Relaxed structures from a DFT study of the etch step (*As)(*AsH)(*F)InF2 → the surface without it + InF3(g) (InF3 leaving; once the site has reacted with 3 HF) on bare InAs(110)

They can include metastable forms and reference structures, such as a clean host or a free molecule. Learned potentials proposed many of the starting structures, and made any amorphous part.

A slab (As30FHIn30), relaxed in r2SCAN+rVV10 with the first 24 atoms held:
62
Lattice="12.9027 0 0 0 12.1648 0 0 0 22.5" pbc="T T F"
As 2.15 1.718 6.001
As 6.451 1.719 6
As 10.752 1.718 6.001
As 2.151 7.801 6
As 6.451 7.801 6
As 10.752 7.801 6
In 0 0.429 6.723
In 4.301 0.43 6.723
In 8.601 0.43 6.723
In 0 6.512 6.723
In 4.301 6.512 6.723
In 8.602 6.512 6.723
In 2.15 3.001 8.326
In 6.451 3 8.326
In 10.753 3.001 8.326
In 2.151 9.083 8.326
In 6.451 9.083 8.326
In 10.752 9.083 8.326
As 0 4.536 8.421
As 4.301 4.535 8.42
As 8.602 4.535 8.42
As 0 10.617 8.421
As 4.301 10.618 8.421
As 8.602 10.618 8.421
As 6.446 1.525 10.532
In 8.613 -0.001 10.557
As 10.759 1.546 10.567
As 2.146 1.551 10.563
In 0.003 6.06 10.572
In 4.296 6.084 10.568
In 8.601 6.085 10.565
As 2.139 7.625 10.557
As 6.45 7.638 10.575
As 10.764 7.62 10.554
In 0.005 12.153 10.574
In 4.28 12.157 10.569
In 6.434 3.07 12.672
As 0.028 4.517 12.715
As 8.613 4.542 12.718
As 4.276 4.56 12.735
As 0.012 10.628 12.73
As 4.285 10.645 12.695
As 8.608 10.574 12.671
In 2.173 2.949 12.828
In 10.767 3.012 12.791
In 2.171 9.078 12.788
In 6.403 9.089 12.826
In 10.779 9.066 12.785
In 8.807 0.327 14.386
In 0.024 0.433 14.445
In 0.015 6.511 14.395
In 8.59 6.539 14.4
In 4.295 6.554 14.436
As 6.408 1.353 14.703
In 4.022 0.024 14.803
As 2.136 7.831 15.134
As 10.761 7.796 15.112
As 2.121 1.763 15.185
As 10.788 1.757 15.157
As 6.455 7.825 15.156
H 6.574 2.307 15.864
F 4.276 10.918 16.302

A slab (As30F2H2In30), relaxed in r2SCAN+rVV10 with the first 24 atoms held:
64
Lattice="12.9027 0 0 0 12.1648 0 0 0 22.5" pbc="T T F"
As 2.15 1.718 6.001
As 6.451 1.719 6
As 10.752 1.718 6.001
As 2.151 7.801 6
As 6.451 7.801 6
As 10.752 7.801 6
In 0 0.429 6.723
In 4.301 0.43 6.723
In 8.601 0.43 6.723
In 0 6.512 6.723
In 4.301 6.512 6.723
In 8.602 6.512 6.723
In 2.15 3.001 8.326
In 6.451 3 8.326
In 10.753 3.001 8.326
In 2.151 9.083 8.326
In 6.451 9.083 8.326
In 10.752 9.083 8.326
As 0 4.536 8.421
As 4.301 4.535 8.42
As 8.602 4.535 8.42
As 0 10.617 8.421
As 4.301 10.618 8.421
As 8.602 10.618 8.421
As 2.151 1.522 10.534
As 6.457 1.532 10.542
As 10.747 7.614 10.547
As 10.748 1.551 10.567
In 4.309 6.094 10.564
In 8.604 6.06 10.576
In 12.893 6.072 10.567
As 2.14 7.625 10.562
As 6.467 7.628 10.565
In 4.31 12.152 10.58
In 8.615 12.15 10.575
In 12.884 12.157 10.568
In 2.154 3.109 12.64
In 6.45 3.047 12.703
As 12.86 4.535 12.718
As 4.316 4.586 12.748
As 4.313 10.59 12.682
As 8.608 10.645 12.699
As 12.883 10.575 12.686
In 10.725 2.954 12.826
As 8.611 4.548 12.755
In 2.17 9.063 12.808
In 6.483 9.079 12.806
In 10.703 9.058 12.777
In 12.676 0.306 14.43
In 12.894 6.536 14.397
In 4.315 6.592 14.445
In 8.597 6.559 14.442
As 2.148 1.406 14.686
In 8.843 0.03 14.814
As 6.516 1.374 14.761
In 4.34 12.068 14.829
As 2.13 7.823 15.148
As 10.76 7.834 15.131
As 10.747 1.782 15.209
As 6.464 7.863 15.17
H 2.038 2.297 15.898
H 6.45 2.278 15.968
F 8.777 10.852 16.267
F 4.103 10.971 16.445

A slab (As30F2H2In30), relaxed in r2SCAN+rVV10 with the first 24 atoms held:
64
Lattice="12.9027 0 0 0 12.1648 0 0 0 22.5" pbc="T T F"
As 2.15 1.718 6.001
As 6.451 1.719 6
As 10.752 1.718 6.001
As 2.151 7.801 6
As 6.451 7.801 6
As 10.752 7.801 6
In 0 0.429 6.723
In 4.301 0.43 6.723
In 8.601 0.43 6.723
In 0 6.512 6.723
In 4.301 6.512 6.723
In 8.602 6.512 6.723
In 2.15 3.001 8.326
In 6.451 3 8.326
In 10.753 3.001 8.326
In 2.151 9.083 8.326
In 6.451 9.083 8.326
In 10.752 9.083 8.326
As 0 4.536 8.421
As 4.301 4.535 8.42
As 8.602 4.535 8.42
As 0 10.617 8.421
As 4.301 10.618 8.421
As 8.602 10.618 8.421
As 6.451 1.514 10.527
In 4.345 6.107 10.539
As 2.145 7.583 10.515
In 12.873 0.014 10.553
As 2.143 1.546 10.555
As 10.728 1.557 10.572
In 8.6 6.053 10.592
In 12.878 6.067 10.558
As 10.742 7.621 10.563
As 6.476 7.667 10.601
In 4.283 12.15 10.599
In 8.604 12.139 10.576
As 4.359 4.515 12.646
In 2.127 9.193 12.599
In 6.49 2.951 12.744
As 0.033 4.47 12.666
As 8.649 4.492 12.746
As 8.59 10.614 12.735
As 12.872 10.68 12.686
In 2.228 2.942 12.814
In 6.379 9.149 12.844
In 10.76 9.112 12.764
As 4.248 10.705 12.792
In 10.801 2.908 12.875
In 4.553 6.406 14.385
In 12.661 6.376 14.373
In 8.587 6.511 14.391
In 8.739 0.4 14.472
In 0.202 0.294 14.637
As 2.15 7.473 14.672
As 6.304 1.289 14.795
In 3.568 11.985 15.049
As 10.712 7.848 15.137
As 10.867 1.637 15.217
As 2.139 1.978 15.208
As 6.498 7.857 15.198
F 1.586 10.991 15.477
H 6.638 2.356 15.826
H 2.162 8.46 15.81
F 4.482 10.832 16.364

A slab (As30F2H2In30), relaxed in r2SCAN+rVV10 with the first 24 atoms held:
64
Lattice="12.9027 0 0 0 12.1648 0 0 0 22.5" pbc="T T F"
As 2.15 1.718 6.001
As 6.451 1.719 6
As 10.752 1.718 6.001
As 2.151 7.801 6
As 6.451 7.801 6
As 10.752 7.801 6
In 0 0.429 6.723
In 4.301 0.43 6.723
In 8.601 0.43 6.723
In 0 6.512 6.723
In 4.301 6.512 6.723
In 8.602 6.512 6.723
In 2.15 3.001 8.326
In 6.451 3 8.326
In 10.753 3.001 8.326
In 2.151 9.083 8.326
In 6.451 9.083 8.326
In 10.752 9.083 8.326
As 0 4.536 8.421
As 4.301 4.535 8.42
As 8.602 4.535 8.42
As 0 10.617 8.421
As 4.301 10.618 8.421
As 8.602 10.618 8.421
As 2.157 1.511 10.533
As 6.459 1.523 10.527
In 4.247 6.134 10.526
In 8.642 6.09 10.546
As 6.459 7.593 10.537
As 10.785 7.621 10.545
In 8.637 -0.001 10.559
As 10.771 1.55 10.576
In 0.005 6.034 10.602
As 2.11 7.673 10.589
In 0.001 12.139 10.577
In 4.311 12.136 10.622
In 6.385 3.259 12.501
As 8.614 10.578 12.634
As 4.178 4.613 12.672
As 8.639 4.563 12.697
As 0.011 10.603 12.723
In 2.122 2.946 12.751
As 12.856 4.467 12.758
In 6.476 9.025 12.766
In 10.765 9.064 12.774
As 4.374 10.616 12.79
In 10.701 2.898 12.88
In 2.195 9.102 12.867
In 0.001 6.501 14.401
In 4.296 6.545 14.423
In 8.594 6.535 14.407
In 12.777 0.359 14.482
In 8.546 0.129 14.592
As 6.454 1.748 14.623
As 2.315 1.258 14.788
As 6.452 7.807 15.137
As 10.758 7.804 15.111
In 4.94 11.833 15.065
As 10.642 1.608 15.239
As 2.13 7.791 15.171
F 7.016 11.094 15.562
H 2.021 2.299 15.856
H 6.609 2.578 15.872
F 4.162 11.176 16.733

A slab (As30F2H2In30), relaxed in r2SCAN+rVV10 with the first 24 atoms held:
64
Lattice="12.9027 0 0 0 12.1648 0 0 0 25" pbc="T T F"
As 2.15 1.718 6.001
As 6.451 1.719 6
As 10.752 1.718 6.001
As 2.151 7.801 6
As 6.451 7.801 6
As 10.752 7.801 6
In 0 0.429 6.724
In 4.301 0.43 6.723
In 8.601 0.43 6.723
In 0 6.512 6.723
In 4.301 6.512 6.723
In 8.602 6.512 6.723
In 2.15 3.001 8.326
In 6.451 3 8.326
In 10.753 3.001 8.326
In 2.151 9.083 8.326
In 6.451 9.083 8.326
In 10.752 9.083 8.326
As 0 4.536 8.421
As 4.301 4.535 8.42
As 8.602 4.535 8.42
As 0 10.617 8.421
As 4.301 10.618 8.421
As 8.602 10.618 8.421
As 6.453 1.513 10.528
In 4.347 6.107 10.54
As 2.146 7.581 10.514
In 12.874 0.014 10.552
As 2.144 1.545 10.554
As 10.73 1.556 10.57
In 8.599 6.053 10.592
In 12.878 6.065 10.56
As 10.743 7.62 10.56
As 6.476 7.669 10.603
In 8.605 12.139 10.575
In 4.284 12.151 10.599
As 4.361 4.517 12.648
In 2.131 9.191 12.6
In 6.49 2.95 12.744
As 0.035 4.468 12.669
As 8.65 4.488 12.745
As 8.59 10.61 12.734
As 12.876 10.676 12.683
In 2.232 2.94 12.814
In 6.379 9.149 12.847
In 10.761 9.111 12.761
As 4.25 10.706 12.791
In 10.804 2.906 12.873
In 4.55 6.408 14.388
In 12.658 6.376 14.372
In 8.587 6.509 14.387
In 8.74 0.399 14.469
In 0.203 0.292 14.634
As 2.148 7.473 14.673
As 6.304 1.285 14.794
In 3.569 11.979 15.05
As 10.71 7.849 15.135
As 10.867 1.635 15.216
As 2.142 1.973 15.207
As 6.5 7.857 15.2
F 1.582 10.987 15.474
H 6.638 2.35 15.827
H 2.161 8.462 15.809
F 4.493 10.822 16.354

A slab (As30F3H3In30), relaxed in r2SCAN+rVV10 with the first 24 atoms held:
66
Lattice="12.9027 0 0 0 12.1648 0 0 0 25" pbc="T T F"
As 2.15 1.718 6.001
As 6.451 1.719 6
As 10.752 1.718 6.001
As 2.151 7.801 6
As 6.451 7.801 6
As 10.752 7.801 6
In 0 0.429 6.724
In 4.301 0.43 6.723
In 8.601 0.43 6.723
In 0 6.512 6.723
In 4.301 6.512 6.723
In 8.602 6.512 6.723
In 2.15 3.001 8.326
In 6.451 3 8.326
In 10.753 3.001 8.326
In 2.151 9.083 8.326
In 6.451 9.083 8.326
In 10.752 9.083 8.326
As 0 4.536 8.421
As 4.301 4.535 8.42
As 8.602 4.535 8.42
As 0 10.617 8.421
As 4.301 10.618 8.421
As 8.602 10.618 8.421
In 4.337 0.06 10.497
As 6.507 1.534 10.526
In 0.032 6.128 10.542
In 4.215 6.144 10.53
As 6.451 7.582 10.523
As 2.146 1.52 10.556
As 10.748 1.522 10.554
In 8.611 6.063 10.565
As 10.75 7.639 10.579
In 8.63 12.114 10.578
In 12.894 12.123 10.605
As 2.118 7.761 10.67
As 4.406 10.554 12.497
As 12.878 4.408 12.571
As 4.285 4.49 12.602
As 8.55 4.523 12.707
In 6.525 9.022 12.731
In 2.18 2.882 12.825
In 6.413 2.948 12.755
In 10.675 2.949 12.796
In 10.809 9.102 12.812
As 8.629 10.606 12.751
As 12.844 10.779 12.866
In 2.133 9.34 13.04
H 4.566 11.474 13.68
In 12.604 6.229 14.347
In 8.454 0.441 14.436
In 4.537 6.342 14.367
In 8.588 6.493 14.402
In 12.618 0.498 14.76
As 6.04 1.325 14.823
As 2.098 7.282 14.759
F 2.736 10.366 15.009
As 6.47 7.838 15.142
As 10.456 1.853 15.199
As 10.73 7.78 15.157
As 1.7 2.182 15.264
H 6.556 2.388 15.788
H 2.078 8.095 16.024
In 2.623 12.112 16.09
F 0.542 11.525 16.378
F 3.664 11.531 17.629

A slab (As30F3H3In30), relaxed in r2SCAN+rVV10 with the first 24 atoms held:
66
Lattice="12.9027 0 0 0 12.1648 0 0 0 25" pbc="T T F"
As 2.15 1.718 6.001
As 6.451 1.719 6
As 10.752 1.718 6.001
As 2.151 7.801 6
As 6.451 7.801 6
As 10.752 7.801 6
In 0 0.429 6.724
In 4.301 0.43 6.723
In 8.601 0.43 6.723
In 0 6.512 6.723
In 4.301 6.512 6.723
In 8.602 6.512 6.723
In 2.15 3.001 8.326
In 6.451 3 8.326
In 10.753 3.001 8.326
In 2.151 9.083 8.326
In 6.451 9.083 8.326
In 10.752 9.083 8.326
As 0 4.536 8.421
As 4.301 4.535 8.42
As 8.602 4.535 8.42
As 0 10.617 8.421
As 4.301 10.618 8.421
As 8.602 10.618 8.421
As 2.15 1.527 10.521
As 6.44 1.522 10.538
In 4.377 6.114 10.539
In 12.871 6.091 10.54
As 2.162 7.574 10.512
In 12.868 0.005 10.563
As 10.719 1.533 10.56
In 8.59 6.038 10.597
As 10.724 7.614 10.551
As 6.492 7.684 10.607
In 4.296 12.127 10.632
In 8.583 12.13 10.583
In 2.241 3.146 12.594
As 12.873 4.477 12.638
In 2.195 9.166 12.606
As 12.886 10.595 12.649
As 8.642 4.466 12.745
As 4.422 4.594 12.7
As 8.589 10.614 12.744
In 6.488 2.907 12.794
In 10.735 9.083 12.76
In 10.78 2.865 12.861
In 6.358 9.164 12.861
As 4.252 10.757 12.885
In 12.617 6.368 14.357
In 8.562 6.488 14.382
In 8.721 0.41 14.48
In 4.51 6.514 14.466
In 0.084 0.168 14.599
As 2.289 1.585 14.665
As 2.072 7.456 14.686
As 6.291 1.26 14.855
As 10.681 7.832 15.133
As 10.878 1.623 15.225
As 6.529 7.881 15.218
In 3.53 11.48 15.466
F 1.392 10.997 15.731
H 2.012 8.418 15.834
F 4.037 9.549 15.754
H 6.698 2.333 15.856
H 1.987 2.467 15.853
F 4.164 0.096 17.159

A slab (As30H3In29), relaxed in r2SCAN+rVV10 with the first 24 atoms held:
62
Lattice="12.9027 0 0 0 12.1648 0 0 0 25" pbc="T T F"
As 2.15 1.718 6.001
As 6.451 1.719 6
As 10.752 1.718 6.001
As 2.151 7.801 6
As 6.451 7.801 6
As 10.752 7.801 6
In 0 0.429 6.724
In 4.301 0.43 6.723
In 8.601 0.43 6.723
In 0 6.512 6.723
In 4.301 6.512 6.723
In 8.602 6.512 6.723
In 2.15 3.001 8.326
In 6.451 3 8.326
In 10.753 3.001 8.326
In 2.151 9.083 8.326
In 6.451 9.083 8.326
In 10.752 9.083 8.326
As 0 4.536 8.421
As 4.301 4.535 8.42
As 8.602 4.535 8.42
As 0 10.617 8.421
As 4.301 10.618 8.421
As 8.602 10.618 8.421
As 2.183 1.505 10.528
As 6.434 1.495 10.514
In 4.319 6.096 10.544
In 12.901 6.096 10.548
In 0.001 0.002 10.568
As 10.741 1.536 10.553
In 8.581 6.085 10.562
As 2.158 7.632 10.55
As 10.743 7.625 10.561
As 6.45 7.663 10.587
In 8.596 12.143 10.572
In 4.312 12.043 10.677
As 0.023 4.476 12.644
As 4.319 4.463 12.643
In 2.318 9.305 12.608
In 6.459 2.893 12.749
As 8.566 4.529 12.699
As 0.01 10.625 12.721
As 8.572 10.609 12.729
In 2.177 2.893 12.778
In 10.728 3.006 12.767
In 10.746 9.121 12.755
In 6.283 9.218 12.769
As 4.307 10.92 13.044
In 12.655 6.39 14.335
In 8.645 0.455 14.389
In 12.854 0.474 14.384
In 4.56 6.367 14.354
In 8.571 6.527 14.36
As 2.16 7.467 14.616
As 2.273 1.465 14.995
As 6.328 1.469 14.973
As 10.745 1.769 15.126
As 10.702 7.841 15.124
As 6.475 7.862 15.127
H 1.557 2.607 15.723
H 7.049 2.607 15.703
H 2.171 8.358 15.835
